First-principles data

monoclinic Li$_{4}$GeIrO$_{6}$ in No. 5
functional: r2SCAN
maximum sphere-projected spin moment: 0.46 μB

trigonal Li$_{3}$CeSb$_{2}$ in No. 164
functional: r2SCAN
maximum sphere-projected spin moment: 1.06 μB

monoclinic OsICl6 in C2/m
functional: r2SCAN+rVV10
maximum sphere-projected spin moment: 1.45 μB

hexagonal Mn$_{4}$InGeC$_{2}$ in No. 187
functional: r2SCAN
maximum sphere-projected spin moment: 2.34 μB
average spin splitting within 1 eV below the valence band maximum: 0.021 eV
average spin splitting in the lowest 1 eV of unoccupied states: 0.035 eV
largest transport spin polarization: 0.0 %
ΔE (lowest non-altermagnetic order minus lowest altermagnetic order): 3.1 meV per magnetic atom

Sc5Mn2C7 in Cmmm
functional: r2SCAN
maximum sphere-projected spin moment: 2.00 μB

orthorhombic La$_{2}$FeIr$_{2}$ in No. 71
functional: r2SCAN
maximum sphere-projected spin moment: 3.08 μB

orthorhombic U$_{2}$PuO$_{6}$ in No. 71
functional: r2SCAN+U
maximum sphere-projected spin moment: 3.74 μB

tetragonal CuFeAlS$_{4}$ in No. 91
functional: r2SCAN
maximum sphere-projected spin moment: 2.09 μB
average spin splitting within 1 eV below the valence band maximum: 0.027 eV
average spin splitting in the lowest 1 eV of unoccupied states: 0.028 eV
largest transport spin polarization: 39 %
ΔE (lowest non-altermagnetic order minus lowest altermagnetic order): 0.6 meV per magnetic atom

triclinic Mg$_{2}$CrV$_{3}$O$_{11}$ in No. 2
functional: r2SCAN+U
maximum sphere-projected spin moment: 2.33 μB

monoclinic Sc$_{6}$PS$_{2}$ in No. 12
functional: r2SCAN
maximum sphere-projected spin moment: 0.16 μB

Ti8VSi2 in C2/m
functional: r2SCAN
maximum sphere-projected spin moment: 1.55 μB

tetragonal V$_{2}$CoPd in No. 123
functional: r2SCAN
maximum sphere-projected spin moment: 1.31 μB

orthorhombic YSc$_{7}$ in No. 71
functional: r2SCAN
maximum sphere-projected spin moment: 0.54 μB

monoclinic KMoCl$_{6}$ in No. 15
functional: r2SCAN+U+rVV10
maximum sphere-projected spin moment: 0.77 μB
average spin splitting within 1 eV below the valence band maximum: 0.017 eV
average spin splitting in the lowest 1 eV of unoccupied states: 0.047 eV
ΔE (lowest non-altermagnetic order minus lowest altermagnetic order): 0.2 meV per magnetic atom

orthorhombic CaFeZr$_{2}$N$_{4}$ in No. 63
functional: r2SCAN
maximum sphere-projected spin moment: 2.77 μB

orthorhombic ScVO$_{2}$Br$_{2}$ in No. 25
functional: r2SCAN+U+rVV10
maximum sphere-projected spin moment: 1.56 μB

monoclinic FeZr$_{4}$S$_{8}$ in No. 12
functional: r2SCAN
maximum sphere-projected spin moment: 3.07 μB

monoclinic Mo$_{3}$MnB$_{4}$ in No. 6
functional: r2SCAN
maximum sphere-projected spin moment: 2.91 μB

orthorhombic CaFe$_{2}$In$_{3}$ in No. 63
functional: r2SCAN
maximum sphere-projected spin moment: 2.81 μB
ΔE (lowest non-altermagnetic order minus lowest altermagnetic order): -294 meV per magnetic atom

Rh2CrGa in Fm-3m
functional: r2SCAN
maximum sphere-projected spin moment: 2.93 μB

Ba8Sr2In in P-1
functional: r2SCAN
maximum sphere-projected spin moment: 0.17 μB

monoclinic YFeC$_{2}$ in No. 9
functional: r2SCAN
maximum sphere-projected spin moment: 1.55 μB
average spin splitting within 1 eV below the valence band maximum: 0.180 eV
average spin splitting in the lowest 1 eV of unoccupied states: 0.22 eV
largest transport spin polarization: 14 %
ΔE (lowest non-altermagnetic order minus lowest altermagnetic order): 6.0 meV per magnetic atom

TiPt3Zn2 in P4/mmm
functional: r2SCAN
maximum sphere-projected spin moment: 0.62 μB

rhombohedral Ba$_{7}$Ca$_{2}$Mn$_{3}$V$_{2}$O$_{20}$ in No. 166
functional: r2SCAN+U
maximum sphere-projected spin moment: 2.56 μB